Simulation summary

| formula | theory | remark | minimum energy thermochemically required for the reaction at 0 K [eV] |
|---|---|---|---|
| the gas-phase ion-pair formation e⁻ + SbHBr → SbH⁺ + Br⁻ + e⁻ | B2GP-PLYP-D3(BJ)//ωB97X-D3(BJ) | not checked against measurements | 7.96 |